Q: What does rev-vdW-DF2 give for the band of the rock of CH3 bonded to N (the 2nd highest in wavenumber of 4 such; one mode per cell) at the reacting site after the step SiMe3(NMe2) → SiMe3* + NMe2* on bare α-quartz SiO<sub>2</sub>(0001), closed by siloxane bridges (slab model with a cell area of 1.4 nm²) (remark: such values missed their lab check in r2SCAN+rVV10; the product may have lower forms)?
A: The harmonic frequency is 1126 1/cm.

Q: What does optB88-vdW on rev-vdW-DF2 geometries give for an ordered monolayer of the phosphonic acid C10H6F17O3P (R-PO(OH)2 → RPO3H* + ½ H2, R = 1H,1H,2H,2H-perfluorodecyl) on clean platinum (111) surface (areal density 3 nm⁻², 1-molecule supercell) (remark: this kind of calculation missed its lab check; such changes were mostly too negative; noisy by about 0.05 eV)?
A: The work function change upon coating is -0.10 eV.

Task: estimate the rev-vdW-DF2 result for Si on W's site beside a vacancy of S in free-standing monolayer 2H-WS2 (remark: a lower bound, as the guest's own compounds aren't counted; not checked against measurements).
Answer: neutral defect formation energy (W-rich, Si from diamond-structure Si) 4.32 eV and neutral defect formation energy (S-rich, Si from diamond-structure Si) 3.08 eV

Task: estimate the LAK on r2SCAN+rVV10 geometries result for γ-InSe:P (R3m) with 6.25% of Se replaced by P (1.1 × 10^21 cm^-3) (no SOC, bulk layered, periodic neutral dopants at the undoped r2SCAN+rVV10 lattice constants, 3m site beside 3 In, lower half of the layer in z) (remark: the same calculation in HSE06 missed its lab check; another form is close in energy, and other methods may prefer it; the mass is rough, as the band is strongly mixed).
Answer: hole optical effective mass 0.695 m₀ and unscreened plasma energy ħω_p 1.45 eV

Task: estimate the r2SCAN+rVV10 result for the reaction H* + H* → H2(g) (recombinative desorption) at two bonded surface atoms (In-H and N-H) on otherwise bare InN(11-20) (1.40 nm² simulation cell) (remark: not checked against measurements).
Answer: reaction energy to the separated products 1.41 eV, energy of reaction to the adsorbed products (desorption not included) 1.28 eV and E<sub>des</sub> (product) 0.13 eV

Task: estimate the PBE0-D3(BJ)/SMD//B3LYP-D4 result for the Si–Si bond of the Si cluster SiH<sub>2</sub>(OH)–SiH<sub>3</sub> oxidized by aqueous CH3C(O)OOH in the presence of HF (+3 explicit H2O, [preassociated etchant] = 1 M, stepwise oxidation) (remark: this method missed its lab check).
Answer: Gibbs energy of activation at 25 °C taken as the largest increase from the reactants or any preceding minimum 71.2 kJ mol⁻¹ and lg(k/s⁻¹) per bond from Eyring theory at 25 °C and c(preassociated etchant) = 1 mol/L 0.3

Q: What does DD-PBE0 on HSE06 geometries give for the point defect Rh<sub>Hf</sub> in monoclinic hafnium oxide (charge +2, spin 3/2, about C1 symmetry, nucleus: Rh with 6 O at 1.85 to 2.13 Å, part of the defect and with the most spin) (remark: a lower, rearranged state exists)?
A: The ∫(ρ↑ − ρ↓) dV over the atom's Voronoi cell is 1.130 electrons.

Task: estimate the HSE06 result for Ca<sub>Zr</sub>-Ta<sub>Zr</sub> in m-zirconia (charge 0, spin 1/2, about C1 symmetry, nucleus: Ca with 7 O at 2.25 to 2.41 Å, part of the defect, 2.28 Å from the atom with the most spin) (remark: this charge is never the stable one; the isotropic part lacks core polarization).
Answer: Ca-43 hyperfine principal value with the smallest modulus 2.38 MHz, Ca-43 hyperfine principal value with the intermediate modulus 2.93 MHz and principal ⁴³Ca hyperfine coupling largest in magnitude 3.01 MHz

Task: estimate the DLPNO-CCSD(T)/CBS//B3LYP-D4 plus ωB97M-V/SMD solvation result for the reaction of the OH⁻ anion with Ge(SiH<sub>3</sub>)(OH)<sub>2</sub>–SiH<sub>3</sub> (model compound for SiGe) that cleaves the Ge–Si linkage in water (A-type (associative) path, +1 explicit H2O, 1 M etchant) (remark: this method missed its lab check; with so few waters the barrier may be far off; ωB97M-V's barriers for Ge and SiGe are far above those from measured etch rates).
Answer: Gibbs energy of activation at 25 °C taken as the largest increase from the reactants or any preceding minimum 71.0 kJ mol⁻¹ and log10(k<sub>Eyring</sub>/s⁻¹) per bond at 25 °C with 1 mol/L etchant 0.3

Q: What does ωB97M(2) with measured sublimation enthalpies and rev-vdW-DF2's formation energy of the solid give for the conversion of 5 gaseous Ti(C<sub>6</sub>H<sub>6</sub>)<sub>2</sub>, 3 gaseous SiCl<sub>4</sub> and 6 gaseous H<sub>2</sub> into solid Ti<sub>5</sub>Si<sub>3</sub>, 10 gaseous C<sub>6</sub>H<sub>6</sub> and 12 gaseous HCl (remark: the same calculation in ωB97M-V missed its lab check)?
A: The reaction enthalpy ΔH at T = 298 K is 2.53 eV.

Q: What does r2SCAN give for W<sub>5</sub>Si<sub>3</sub> (pentatungsten trisilicide) (space group I4/mcm, tetragonal) (W<sub>5</sub>Si<sub>3</sub> prototype, fully relaxed shear in the (010)[001] slip system)?
A: The length of the most stretched W–Si bond at 17.5% shear strain is 3.124 Å, the length of the most stretched W–Si bond at 21% shear strain is 3.218 Å, the length of the most stretched W–Si bond at 22.6% shear strain is 3.270 Å, the length of the most stretched W–Si bond at 24.5% shear strain is 3.321 Å and the length of the most stretched W–Si bond at 28% shear strain is 3.414 Å.

Task: estimate the HSE06 on r2SCAN geometries result for interstitial Na at the perfect basal screw dislocation in GaN (space group P63mc) (Burgers vector 1/3⟨11-20⟩, line along ⟨11-20⟩, core structure: shuffle set, in the middle of a six-membered ring, one defect per 12.7 Å of line) (remark: the same calculation in r2SCAN missed its lab check in Si; the core shifts or is rebuilt, so it depends on the defects' spacing).
Answer: segregation energy to the dislocation with E<sub>F</sub> at VBM + 0.16 eV, sign chosen so that positive means attraction 1.16 eV and segregation energy to the dislocation with E<sub>F</sub> at VBM + 2.98 eV, sign chosen so that positive means attraction 2.46 eV

Q: What does r2SCAN+rVV10//rev-vdW-DF2 give for the step HfF<sub>4</sub>* + SiH<sub>3</sub>* → HfF<sub>3</sub>* + SiH<sub>3</sub>F* on the Si-terminated (210) facet of HfSi (axes b < c < a) (remark: this method puts whole depositions too far uphill)?
A: The reaction energy for separately adsorbed reactants and products is 0.78 eV.

Q: What does r2SCAN give for interstitial Y in amorphous W<sub>50</sub>Si<sub>20</sub>N<sub>30</sub> (atom relaxed after insertion at the largest voids, unweighted mean over sites) (remark: a learned potential made the glass)?
A: The QTAIM charge of Y at the saddle point of the hop with the smallest migration barrier is 1.71 e, the QTAIM atomic volume of Y at the saddle point of the hop with the smallest migration barrier is 13.8 Å^3, the magnetic moment on Y at the transition state for the lowest-energy-barrier hop is 0 μ_B and the first-neighbor distance of Y at the saddle of the hop with the lowest activation energy is 2.22 Å.

Q: What does HSE06 give for O-site N near the a-HfO<sub>2</sub>/a-InGaZn<sub>4</sub>O<sub>7</sub> interface (4-coordinated site (all Hf) in amorphous HfO<sub>2</sub>, 5.5 Å away from interface 2) (remark: one site in one model; one charge is only metastable; includes a wider rearrangement of the stack; not converged with the cell's size; this method missed its lab check; includes rebonding)?
A: The vertical transition level relative to the a-InGaZn<sub>4</sub>O<sub>7</sub> valence band maximum, q = +3 → +4 is 0.16 eV, the relaxation energy after the vertical transition from charge +3 to +4 is 2.43 eV and the offset ΔQ of the potential energy minima in the configuration coordinate diagram, +4/+3 is 33.0 amu^½ Å.

Q: What does r2SCAN ΔSCF on HSE06 geometries give for an O atom (bonded to 2 Zr at 2.01 to 2.25 Å and 1 Hf at 2.08 Å; 2.4 Å from the defect's centre; 3.1 Å into the orthorhombic Hf0.5Zr0.5O2 from the interface) at an O vacancy (charge +2; 4.5 Å into the orthorhombic Hf0.5Zr0.5O2 from the interface) in a stack of o-Hf<sub>0.5</sub>Zr<sub>0.5</sub>O<sub>2</sub>(100) on a-SiO<sub>2</sub> (remark: atoms' shifts narrowly missed their lab check; one small model of the interface; the alloy is an ordered stand-in; includes a wider rearrangement of the stack)?
A: The ΔBE O 1s vs. the mean reference line in pristine orthorhombic Hf<sub>0.5</sub>Zr<sub>0.5</sub>O<sub>2</sub> is 0.13 eV.

Task: estimate the r2SCAN on r2SCAN+rVV10 geometries result for an F atom (bonded to Al of the surface; F-surface Al 1.66 Å) of the adsorbed product of the step WF5* → WF4* + F* (earlier: WF6 dissociates at its bond to F) on bare, unpassivated (0001) surface of the α polymorph of Al<sub>2</sub>O<sub>3</sub> (coverage = 0.73/nm2) (remark: the product may have lower forms).
Answer: F Bader charge (ground state) -0.86 e, Bader charge on core-ionised F, counting the hole's positive charge 0.02 e and adsorbate Bader electron gain in the core-hole state (overstates charge transfer) 0.11

Q: What does harmonic transition-state theory on RPBE//rev-vdW-DF2 give for the reaction N2H4* → 2 NH2* on Ru(0001) precovered with 1.3 dmbd per nm² (1.59 nm² cell, dmbd: 2,3-dimethylbutadiene) (remark: any barrier to entering the layer is left out)?
A: The log10 of the reactive uptake coefficient at 300 °C, excluding site blocking by the layer is -3.1.

Q: What does r2SCAN with half a core hole give for an O atom (neighbours Ga at 1.86 Å (which has 4 O), Ga at 1.86 Å (4 O), Ga at 1.95 Å (5 O)) in gallium zinc oxide (amorphous, 5 Ga per 1 Zn) (defect-free, quenched sample 4, rearranged to a lower-energy structure, broadened by 1 eV, energy axis aligned to the experimental ZnO peak) (remark: such values missed their lab check; a learned potential made the glass)?
A: The O K-edge absorption onset at a cross section of 0.25 Mb is 532.91 eV, the O K-edge XAS centroid (528–548 eV) is 539.37 eV, the energy of the 1st of 4 peaks in the oxygen K-edge X-ray absorption spectrum is 534.8 eV, the O K-edge absorption peak energy (2nd of 4 peaks) is 537.3 eV, the O K-edge absorption peak energy (3rd of 4 peaks) is 539.5 eV and the O K-edge XANES peak energy (peak 4 of 4) is 545.4 eV.

Q: What does harmonic transition-state theory on optB88-vdW//rev-vdW-DF2 give for the reaction C2H2* → 2 CH* on Sc/Si-terminated ScSi(010) (axes c < a < b) (remark: the same calculation in rev-vdW-DF2 missed its lab check on barriers)?
A: The log10 of the rate constant of the forward reaction in s⁻¹ at 200 °C is 0.8, the log10 of the rate constant of the forward reaction in s⁻¹ at 300 °C is 3.1, the log10 of the rate constant of the forward reaction in s⁻¹ at 400 °C is 4.7, the log10 k<sub>b</sub> (s⁻¹ per site, unit coverages) at 300 °C is 3.1 and the log10 of the reactive sticking probability at 300 °C is 0.0.

Task: estimate the r2SCAN+rVV10 result for MgCp2 adsorbed on fluorinated bixbyite Y2O3(111), with 3.1 bridging F per nm² (coverage 0.52 per nm², intact) (remark: partly dissociated, with a bond stretched by over 18%).
Answer: surface preparation energy (distortion to the adsorption geometry) 1.92 eV, E<sub>def</sub>(adsorbate) 3.58 eV, interaction term of the adsorption energy, with adsorbate and surface in their deformed geometries -7.55 eV and dispersion component of the adsorption energy from the nonlocal correlation functional -0.71 eV

Task: estimate the ωB97X-D3(BJ) result for the gas-phase protolysis Nb(N(CH<sub>3</sub>)<sub>2</sub>)5 + HI → Nb(N(CH<sub>3</sub>)<sub>2</sub>)4I + HN(CH<sub>3</sub>)<sub>2</sub>.
Answer: ΔS<sub>rxn</sub> at 298 K and 1 bar 51.5 J/(mol K) and ΣZPE(products) − ΣZPE(reactants) 13.9 kJ mol⁻¹

Q: What does r2SCAN+rVV10 give for an O dangling bond (backed by two Al) near the interface of amorphous Al2O3 on monolayer WSe2 (1.5 Å into the amorphous Al2O3 from interface 1) (remark: one site in one model; one charge is only metastable; includes a wider rearrangement of the stack; the same calculation in HSE06 missed its lab check)?
A: The ε(0/-1) − E<sub>VBM</sub> (monolayer WSe<sub>2</sub>) is -0.49 eV.

Q: What does PBEsol on rescaled r2SCAN geometries give for an isolated 0.75 nm thick (101) slab of CuAl<sub>2</sub> (copper dialuminide) (space group I4/mcm, tetragonal) (12 atomic planes, both sides ending in Al 0.34 Å above the adjacent Cu plane as cut, ordered F overlayer adsorbed on the upper side at 4.3 atoms nm⁻², current in the [1-1-1] direction at 300 K) (remark: not checked against measurements)?
A: The ballistic Landauer conductance per unit width at μ − E<sub>F</sub> = -0.2 eV is 5.06 G₀/nm, the ballistic Landauer conductance per unit width at μ − E<sub>F</sub> = -0.1 eV is 5.39 G₀/nm, the ballistic Landauer conductance per unit width at μ − E<sub>F</sub> = +0.1 eV is 4.97 G₀/nm and the ballistic Landauer conductance per unit width at μ − E<sub>F</sub> = +0.2 eV is 4.33 G₀/nm.

Task: estimate the HSE06 ΔSCF result for a Ga atom (bonded to 1 O at 1.89 Å and 3 N at 1.91 to 2.00 Å; bonded to the added O; 1.3 Å into the GaN from the interface at the N face (000-1) of GaN) at an N dangling bond (backed by three Ga) with O in place of the N (charge 0; 1.0 Å into the GaN from the interface at the N face (000-1) of GaN) in a stack of SiO2 on the polar faces of GaN (remark: atoms' shifts narrowly missed their lab check; one small model of the interface).
Answer: Ga 2p binding energy minus its average over interior sites of the GaN without the defect 0.67 eV

Q: What does r2SCAN+rVV10 give for Sr<sub>5</sub>Hf<sub>4</sub>O<sub>13</sub> in the Ruddlesden-Popper structure (stress-free, space group Cmc21) (remark: not checked against measurements)?
A: The effective coordination number of Hf is 6, the maximum displacement d<sub>max</sub> of Hf from its ideal site is 0.10 Å and the maximum displacement d<sub>max</sub> of O from its ideal site is 0.43 Å.

Task: estimate the r2SCAN result for an O atom (bonded to 3 In and 1 Ga; 2.94 Å from the defect) at interstitial H (charge +1; as a hydroxyl; nearest metals In at 2.6 Å, In at 2.6 Å, In at 2.8 Å, Ga at 2.8 Å and Ga at 3.0 Å) in indium gallium oxide (amorphous, 2 In per 1 Ga) (remark: not checked against measurements; a learned potential made the glass; without the cell's charged background, about 0.2 eV higher per unit of positive charge; with the core hole its sign may differ).
Answer: O 1s binding energy shift in the initial-state approximation, relative to the O mean in the pristine film 0.74 eV and O 1s binding energy shift without final-state effects, relative to the same atom in the absence of the defect -0.15 eV

Task: estimate the harmonic transition-state theory on RPBE//rev-vdW-DF2 result for the reaction Rh(C2H4)2(Cp)* + H* → Rh(C2H4)2* + CpH* on Rh(100) (remark: the path may rise further; the barrier may be far too high, as the path may not begin at the reactant's lowest pose; only an estimate, as no saddle converged).
Answer: log10 k<sub>b</sub> (s⁻¹ per site, unit coverages) at 300 °C -2.0

Task: estimate the B3LYP-D4/C-PCM result for the intermediate in the aqueous cleavage of the Si-Si bond of SiF3-SiH2CH3 (a cluster model of carbon-doped silicon) by HF (3 further explicit waters, etchant at 1 mol/L, associative path; at this point: adduct).
Answer: Si–Si distance to the leaving group 2.343 Å

Task: estimate the PBEsol result for the band of the bend of GeH bonded to three Si (2 modes per cell) at the reacting site after the step O-H* + HfCl4 → O-HfCl3* + HCl on Si<sub>0.5</sub>Ge<sub>0.5</sub>(100) with OH bonded to each dimer's Si and H bonded to its Ge, alternating from side to side along the dimer row (slab model with a cell area of 1.2 nm²) (remark: not checked against measurements; one random arrangement of the alloy; the product may have lower forms).
Answer: IR intensity per cell with the field normal to the surface 0.7 km/mol

Task: estimate the HSE06 result for In on Zn's site next to N on O's site in wurtzite ZnO (space group P63mc) (in its lowest form at each charge) (remark: not checked against measurements).
Answer: relaxation volume in charge state +1 with the Fermi level at the valence band maximum 9.8 Å^3, V<sub>rel</sub> (q = +1, E<sub>F</sub> = CBM) 12.4 Å^3, change in formation energy per unit tensile biaxial strain in the (001) plane for charge state +1 with the Fermi level at the valence band maximum -157 meV/%, strain sensitivity of the defect formation energy under [100] uniaxial tensile stress, signed minimum over orientations (q = +1, Fermi level at VBM) -49 meV/% and max ∂E<sub>form</sub>/∂ε for [100] uniaxial stress, tension positive, maximum taken over orientations, charge state q = +1, ε<sub>F</sub> = VBM -42 meV/%

Task: estimate the r2SCAN+rVV10 result for the band of the Al-O stretch of O bonded to Al and Hf (mixed with the Hf-O stretch of O bonded to Al and Hf; one mode per cell) at the reacting site after the step O-H* + Hf(NMe2)4 → O-Hf(NMe2)3* + HNMe2 on (10-10) face of AlN whose topmost Al atoms each carry one OH and whose topmost N atoms each carry one H (slab model with a cell area of 0.9 nm²) (remark: noisy force constants; the product may have lower forms).
Answer: k<sub>∥</sub> (Cartesian, interatomic, along the bond) 20.3 eV/Å² and fraction of the band's vibrational character from the assigned motion 71 %